Computed values

amorphous SiO2 with 4.1 OH/nm², reaction O-H* + SiMe3(NMe2) → O-SiMe3* + HNMe2 (SiMe3(NMe2) = (dimethylamino)trimethylsilane), 1.45 nm² surface unit cell, gas-phase pressure of 10 Pa by transition-state theory on HSE06-D3(BJ)//r2SCAN+rVV10 (remark: not checked against measurements; one patch of a glass that a learned potential made; the slab has a lower form) → Arrhenius activation energy for product desorption into the gas phase at 250 °C 0.46 eV, log10[k_des(product) (s⁻¹)] at 250 °C 11.3